LDA predicts that perovskite SrTiO3:Ca,Hf (1 Ca_Sr + 1 Hf_Ti per 8 f.u.) (one SQS supercell, lattice and ions fully relaxed) (remark: not checked against measurements; the perovskite cell's tilts and polarity may come from its cation order) has an energy relative to 0.875 perovskite SrTiO3 + 0.125 perovskite CaHfO3 of 73.2 meV per formula unit.